Calculated properties

r²SCAN run on TiScSb (space group P4/nmm) finished: weighted surface energy γ̄ (Wulff shape) = 1.10 J/m^2, Wulff shape flatness = 1.24, Wulff shape elongation = 1, E_f of a 5 nm nanoparticle = -0.620 eV per atom
r²SCAN run on CuRbO2 (space group Cmcm) finished: weighted surface energy γ̄ (Wulff shape) = 0.32 J/m^2, Wulff area fraction of the main facet family = 67 %, Wulff shape flatness = 1.65, Wulff shape elongation = 3.65, sphericity (Wulff construction) = 0.69, E_f of a 5 nm nanoparticle = -1.072 eV per atom
the study of doping limits (r2SCAN, against HSE06's band edges) run on Zn4Sr3As2O4 (space group I4/mmm) finished: p-type doping limit above the VBM = 0.30 eV, n-type pinning energy below the CBM = 0.03 eV
r2SCAN+U run on WTl2O6 (space group P321) finished: G = 29 GPa, E-modulus = 80 GPa
r2SCAN+rVV10 run on NbTl3S4 (space group Fdd2) finished: G = 7 GPa, E-modulus = 19 GPa
r²SCAN run on BaIr2P2 (space group P3221), (10-12) surface finished: vacuum work function = 4.0 eV
r2SCAN+rVV10 run on La2InGe2 (space group P4/mbm), (100) surface finished: specific surface energy = 1.0 J/m^2
RPBE run on chalcopyrite MgGeSb2 (remark: −0.22 eV and −0.33 eV on other faces) finished: RPBE adsorption energy of O relative to that of CO = -0.05 eV
r²SCAN run on Hf2CO (space group Fd-3m), (110) surface finished: specific surface energy = 2.0 J/m^2
r2SCAN+U run on V3InMg4P16O48 (100) surface (space group P-1) (remark: may be polar) finished: specific surface energy = 0.7 J/m^2
r²SCAN run on Sc2BaS4 (space group Pnma) finished: crystal density = 3.69 g/cc, energy above the lowest-energy combination of other phases = -20 meV/atom, cohesive energy (E_coh) = 5.43 eV per atom
HSE06 run on AlGaMo (space group I4_1/amd) finished: calculated band gap = 0.0 eV